DFT results

According to PET-MAD-S 1.6 (machine-learned potential), the (010) surface of SnZrS3 (Pnma) (7.4 Å film) has an E_surf of 0.56 J/m². According to r²SCAN, the (110) facet of CuInSn2 (P4/mmm, #123) (4.5-Å-thick slab) has an E_surf of 0.44 J/m². At the PET-OMat-S (machine-learned potential) level, the (100) facet of HfO4W (P4/nmm, #129) (3.5-Å-thick slab) shows an E_surf of 1.14 J/m². At the PBEsol level, the (11-20) facet of HfMoN2 (P-6m2, #187) (5.9-Å-thick slab) shows an E_surf of 2.46 J/m². At the PET-OMat-S (machine-learned potential) level, the (110) surface of MnAu8Cu2 (C2/m) (7.7 Å film) shows an E_surf of 1.05 J/m². According to HSE06, the (100) facet of CoRuSc6 (I4/mmm, #139) (4.4-Å-thick slab) (remark: doubtful: it includes the strain energy of another functional's geometry) has an E_surf of 1.37 J/m². According to r²SCAN, the (010) facet of Al2In2PSb3 (Cm, #8) (6.6-Å-thick slab) has an E_surf of 0.60 J/m². At the r2SCAN+rVV10 level, the (11-20) facet of alpha-B2Mo (7.5-Å-thick slab) (remark: doubtful: it includes the strain energy of another functional's geometry) shows an E_surf of 2.62 J/m². At the PET-OMAD-S (machine-learned potential) level, the (10-10) facet of AuPd2Zn6 (P-62m, #189) (12.7-Å-thick slab) shows an E_surf of 1.31 J/m². At the HSE12s level, the (100) surface of SrCaNb2O6 (I-42m) (5.6 Å film) (remark: doubtful: it includes the strain energy of another functional's geometry) shows an E_surf of 1.28 J/m². At the PBEsol level, the (111) facet of AuBa2Sr6 (Fm-3m, #225) (14.1-Å-thick slab) shows an E_surf of 0.35 J/m². According to PBEsol, the (100) facet of Ag4Ga5Zn2 (C2/m, #12) (9.5-Å-thick slab) has an E_surf of 0.68 J/m². At the PBEsol level, the (001) facet of InSn2 (I4/mmm, #139) (22.1-Å-thick slab) shows an E_surf of 0.48 J/m². At the SevenNet-l3i5 (machine-learned potential) level, the (11-20) facet of Ga4HgSb4Te (R3m, #160) (4.4-Å-thick slab) shows an E_surf of 0.27 J/m². At the SCAN+rVV10 level, the (101) facet of scheelite-type BiF4Li (14.3-Å-thick slab) (remark: doubtful: it includes the strain energy of another functional's geometry) shows an E_surf of 0.73 J/m². At the PBEsol level, the (001) facet of Au4Fe (I4/mmm, #139) (9.9-Å-thick slab) shows an E_surf of 1.10 J/m². According to PET-OMat-S (machine-learned potential), the (100) facet of BiGaSn (I4mm, #107) (12.0-Å-thick slab) has an E_surf of 0.26 J/m². At the LDA level, the (010) facet of K2Se5 (C2/m, #12) (12.4-Å-thick slab) (remark: doubtful: it includes the strain energy of another functional's geometry) shows an E_surf of 0.32 J/m². At the PBEsol level, the (10-10) facet of CuYZn (P-62m, #189) (12.2-Å-thick slab) shows an E_surf of 1.63 J/m². According to HSE06, the (100) surface of LaZnPO (P4/nmm) (10.0 Å film) has an E_surf of 0.95 J/m². According to PBEsol, the (001) facet of AgHfSc (Pnma, #62) (18.1-Å-thick slab) has an E_surf of 2.20 J/m². At the PET-OMat-S (machine-learned potential) level, the (110) facet of CuMgScZn (F-43m, #216) (9.0-Å-thick slab) shows an E_surf of 1.13 J/m². At the PBEsol level, the (100) facet of AlBaFSi (P4/nmm, #129) (16.8-Å-thick slab) shows an E_surf of 0.74 J/m². At the PBEsol level, the (100) facet of GeIn4S3 (I4/mmm, #139) (13.9-Å-thick slab) shows an E_surf of 0.37 J/m².